Computed values

At the r2SCAN level, Se substituting for S in HgGe2S2 (space group R-3m) (1 in 14) shows a lattice parameter a of 3.610 Å, an average bond length at the dopant site (3 nearest neighbors) of 2.540 Å and a change in cell volume per atom of 0.746 %.
At the r2SCAN level, Bi2VTi4 (space group I4/mcm) shows a lowest zone-centre optic mode frequency (negative when imaginary) of 66.05 cm^-1.
According to PBEsol, a neutral missing Ru atom (VRu) (site 1 of 3) in Al4Ru5Ti (space group P4/mmm) (40-atom simulation cell) (remark: doubtful) has a density of states N(E) averaged over approximately E_F ± 0.4 eV of 0.625 states/eV per atom.
At the PBEsol level, SnCu2Sc2 (1 0 1) (space group P4/mbm) (4.7 Å thick film) shows a density of states N(E) averaged over approximately E_F ± 0.2 eV of 1.067 states/eV per atom.